At the hybrid DFT (HSE06) level, Pb₇SnS₆Se₂ (space group P2/m, #10) shows an a of 7.349 angstrom, a length of lattice vector b of 4.241 angstrom, a lattice parameter c of 14.08 angstrom, a density of 7.377 g/cm³, a mean nearest-neighbour (NN) spacing of 2.979 angstrom and an angle β between the conventional lattice vectors a and c of 100.0 deg.

According to AM05, LiGaC₄N₄ (space group P-43m, #215) has a volume per atom of 21.3 A^3/atom.